Simulation summary

| crystal | system | theory | remark | segregation energy at the most stable site, relative to the most stable site in bulk Rh (negative = bound) [eV] |
|---|---|---|---|---|
| fcc Rh Σ5 (310)[001] symmetric tilt grain boundary with P segregant | solute coverage of 1.09 nm⁻² | r²SCAN | this method missed its lab check | -1.80 |